r2SCAN+U run on (111)-oriented FeSn2SbO8 surface (#3) (remark: may be polar) finished: E_surf = 1.48 J m⁻²
r2SCAN run on (011)-oriented Ag3Au3In surface (#40) finished: E_surf = 0.81 J m⁻²
r2SCAN run on (01-12)-oriented Rh3SbS6 surface (#146) finished: E_surf = 0.52 J m⁻²
r2SCAN run on (01-18)-oriented LiGaAlSiSb surface (#160) finished: E_surf = 0.73 J m⁻²
r2SCAN+rVV10 run on (111)-oriented Li3InSn2 surface (#63) finished: E_surf = 0.55 J m⁻²
r2SCAN run on (110)-oriented Sc5Ta2B12 surface (#71) finished: E_surf = 2.83 J m⁻²
r2SCAN run on (102)-oriented CaTiPd2Bi2 surface (#122) finished: E_surf = 1.01 J m⁻²
r2SCAN+rVV10 run on Mg6Zr2Zn (I4/mmm), (001) surface finished: E_surf = 0.82 J m⁻²
r2SCAN run on (110)-oriented fluorite-type PtGa2 surface (#225) finished: E_surf = 1.13 J m⁻²
PBEsol run on Y3AlSi5 (I41md), (112) surface finished: E_surf = 0.91 J m⁻²
r2SCAN run on (101)-oriented LiNb3O5F6 surface (#15) finished: E_surf = 0.32 J m⁻²
r2SCAN run on Cs2GeO3 (C2/m), (11-1) surface finished: E_surf = 0.21 J m⁻²
r2SCAN run on (02-21)-oriented Ni2Be2Si surface (#156), no spin finished: E_surf = 2.19 J m⁻²
r2SCAN run on K3Li4Lu7SnO16 (R3m), (11-20) surface finished: E_surf = 1.07 J m⁻²
r2SCAN+U run on (10-1)-oriented Cr2TiO5 surface (#15) finished: E_surf = 1.29 J m⁻²
r2SCAN+U run on (11-23)-oriented ordered W0.5Mo0.5O3 surface (#146) (remark: may be polar) finished: E_surf = 1.05 J m⁻²
r2SCAN run on (100)-oriented Si3(BO3)4 surface (#220) (remark: perhaps lowered by a distortion) finished: E_surf = 0.95 J m⁻²
PBEsol run on CaNbPd6 (Fm-3m), (110) surface finished: E_surf = 1.81 J m⁻²
r2SCAN run on (11-2)-oriented AgIn(SeO4)2 surface (#12) finished: E_surf = 0.49 J m⁻²
r2SCAN run on (211)-oriented gadolinium digermanate surface (#227) finished: E_surf = 1.74 J m⁻²
r2SCAN run on (01-12)-oriented NaCa3Nb4N8 surface (#166) finished: E_surf = 0.91 J m⁻²
r2SCAN run on (100)-oriented MgTi2NbN4 surface (#65) finished: E_surf = 1.27 J m⁻²
r2SCAN run on (111)-oriented ordered Cd0.5Zn0.5I2 surface (#218) finished: E_surf = 0.10 J m⁻²
r2SCAN run on (110)-oriented Ca6CBi2 surface (#225) finished: E_surf = 0.77 J m⁻²
r2SCAN run on (001)-oriented KLa2Sc2Ru2As2O5 surface (#139) finished: E_surf = 1.28 J m⁻²
r2SCAN run on (11-20)-oriented CuZnS2 surface (#160) finished: E_surf = 0.52 J m⁻²
r2SCAN run on (321)-oriented TaNb6Al surface (#200) finished: E_surf = 2.54 J m⁻²
PBEsol run on (100)-oriented Sc3SnN surface (#221) finished: E_surf = 1.31 J m⁻²
r2SCAN run on (110)-oriented RuSiSe surface (#31) finished: E_surf = 1.05 J m⁻²
r2SCAN run on Th2CF2 (P-3m1), (0001) surface finished: E_surf = 0.29 J m⁻²
r2SCAN+rVV10 run on (112)-oriented ScMgAl2 surface (#131) finished: E_surf = 1.49 J m⁻²
r2SCAN run on (100)-oriented HfTaC2 surface (#141) finished: E_surf = 1.72 J m⁻²